DFT results

Calculations on Cl at a vacancy of Os near Os on Al's site in OsAl [Pm-3m] with r²SCAN yield an off-site displacement of Cl relative to the nearest Os site of the defect-free lattice of 0.71 angstrom.